Computed values

Q: What does r2SCAN+rVV10 give for face-centered cubic Pt(100) on a marcasite-type NiSb2(101) substrate?
A: The work of separation W_sep is 3.10 J m-2, the shortest distance across the interface is 2.58 angstrom and the Φ(Pt) − Φ(NiSb2) is 1.08 eV.

Q: What does r2SCAN+rVV10 give for Fm-3m KI(100) on I4/mmm Ca2ZnN2(001)?
A: The work of separation W_sep is 0.337 J m-2, the shortest distance across the interface is 3.04 angstrom and the interface dipole (ID) is 0.452 eV.

Q: What does r2SCAN+rVV10 give for cubic LaSb(100) on a tetragonal SnO2(100) substrate, coincidence cell 3 (remark: this method failed a lab check: work of separation)?
A: The work of separation W_sep is 1.63 J m-2.

Task: estimate the r2SCAN+rVV10 result for Pm-3m LaPb3(110) on P63mc AlN(11-20) (remark: this method failed a lab check: work of separation).
Answer: work of separation W_sep 0.952 J m-2

Task: estimate the r2SCAN+rVV10 result for monoclinic BiSe2(10-1) on a monoclinic Te2O5(10-1) substrate.
Answer: work of separation W_sep 0.851 J m-2, shortest distance across the interface 1.81 angstrom and interface dipole (ID) -0.409 eV

Task: estimate the r2SCAN+rVV10 result for Pnma CaZrO3(100) on P42/mnm SnO2(100), fit 2.
Answer: work of separation W_sep 2.10 J m-2, shortest distance across the interface 2.00 angstrom and interface dipole (ID) -1.79 eV

Q: What does r2SCAN+rVV10 give for trigonal MgBr2(0001) on an α-NaFeO2-type KBiS2(10-14) substrate?
A: The work of separation W_sep is 0.214 J m-2, the shortest distance across the interface is 3.43 angstrom and the interface dipole (ID) is -0.0953 eV.

Task: estimate the r2SCAN+rVV10 result for α-GaF3(01-12) on a rhombohedral CdCN2(01-12) substrate.
Answer: work of separation W_sep 0.798 J m-2, shortest distance across the interface 2.01 angstrom and interface dipole (ID) 2.76 eV

Q: What does r2SCAN+rVV10 give for P63mc CdS(0001)A on R-3c Al2O3(0001)?
A: The work of separation W_sep is 1.08 J m-2, the shortest distance across the interface is 2.33 angstrom and the interface dipole (ID) is -0.223 eV.

Task: estimate the r2SCAN+rVV10 result for cubic TaIr3(110) on a cubic ZnS(110) substrate (remark: this method failed a lab check: work of separation).
Answer: work of separation W_sep 2.51 J m-2

Q: What does r2SCAN+rVV10 give for cubic Li2S(110) on a tetragonal InGaP2(112) [zincblende (110)] substrate?
A: The work of separation W_sep is 1.22 J m-2, the shortest distance across the interface is 2.45 angstrom and the interface dipole (ID) is -1.24 eV.

Task: estimate the r2SCAN+rVV10 result for an Ir(001)/ZnGa2O4(001) stack (remark: this method failed a lab check: a work of adhesion's change between two substrates).
Answer: work of separation W_sep 1.56 J m-2, work of adhesion (limited to the metal's work of cohesion) 1.56 J m-2 and contact angle 124 deg

Task: estimate the r2SCAN+rVV10 result for MgCu2-type NdPt2(100) on an orthorhombic SrSnO3(101) substrate, coincidence cell 3 (remark: this method failed a lab check: work of separation).
Answer: work of separation W_sep 3.64 J m-2

Q: What does r2SCAN+rVV10 give for P-3m1 MgCl2(0001) on R-3m YOF(0001)?
A: The work of separation W_sep is 0.326 J m-2, the shortest distance across the interface is 3.19 angstrom and the interface dipole (ID) is -0.418 eV.

Task: estimate the r2SCAN+rVV10 result for fcc Cu(100) on a rhombohedral CuAlO2(01-12) substrate (remark: this method failed a lab check: work of separation).
Answer: work of separation W_sep 1.34 J m-2

Task: estimate the r2SCAN+rVV10 result for orthorhombic YGe(010) on a cubic HfN(100) substrate.
Answer: work of separation W_sep 1.91 J m-2, shortest distance across the interface 2.61 angstrom and Φ(YGe) − Φ(HfN) 2.25 eV

Task: estimate the r2SCAN+rVV10 result for cubic GaAs(111)A on a trigonal BaMg2Sb2(0001) substrate, coincidence cell 2.
Answer: work of separation W_sep 0.902 J m-2, shortest distance across the interface 2.73 angstrom and interface dipole (ID) 0.647 eV

Q: What does r2SCAN+rVV10 give for rhombohedral CdCl2(0001) on a rhombohedral SmSI(0001) substrate?
A: The work of separation W_sep is 0.151 J m-2, the shortest distance across the interface is 3.63 angstrom and the interface dipole (ID) is -0.0162 eV.

Task: estimate the r2SCAN+rVV10 result for tetragonal Ta2B(001) on a cubic AlAs(100) substrate (remark: this method failed a lab check: work of separation).
Answer: work of separation W_sep 3.09 J m-2

Q: What does r2SCAN+rVV10 give for cubic KBr(100) on a tetragonal Ca4Sb2O(001) substrate, coincidence cell 2?
A: The work of separation W_sep is 0.245 J m-2, the shortest distance across the interface is 3.10 angstrom and the interface dipole (ID) is -0.725 eV.

Task: estimate the r2SCAN+rVV10 result for trigonal MgO2H2(0001) on a cubic KBr(110) substrate.
Answer: work of separation W_sep 0.364 J m-2, shortest distance across the interface 2.36 angstrom and interface dipole (ID) -1.15 eV

Q: What does r2SCAN+rVV10 give for B1 LiF(100) on a cubic SnF3(100) substrate, coincidence cell 2?
A: The work of separation W_sep is 0.359 J m-2, the shortest distance across the interface is 1.93 angstrom and the interface dipole (ID) is -0.687 eV.

Task: estimate the r2SCAN+rVV10 result for cubic BaZrO3(110) on a tetragonal CuInSe2(110) substrate.
Answer: work of separation W_sep 1.02 J m-2, shortest distance across the interface 2.06 angstrom and interface dipole (ID) -0.885 eV

Q: What does r2SCAN+rVV10 give for tetragonal LaOCl(001) on a cubic BaSnO3(100) substrate?
A: The work of separation W_sep is 0.625 J m-2, the shortest distance across the interface is 2.68 angstrom and the interface dipole (ID) is -0.809 eV.